DFT results

When the Ti₃FeRh₂(101) surface (P4/mmm) (8.4 Å thin film) is calculated with hybrid DFT (HSE06), the theoretical VBM–CBM gap is 0.00 eV.
When Al₄TiGeO₁₀ (Amm2) is calculated with MACE-MPA-0+D3(BJ) (machine-learned potential), the formation energy is -2.97 eV per atom.
We ran optB88-vdW on the PtSnSe(100) surface (Pca2₁) (6.3 Å thin film) (remark: doubtful: the gap is so narrow that the bands may be crossed or inverted) and found that its theoretical VBM–CBM gap is 0.12 eV.
When Zr₂Pd₃NiAl₂ (P3m1) is calculated with HISS, the theoretical VBM–CBM gap is 0.00 eV.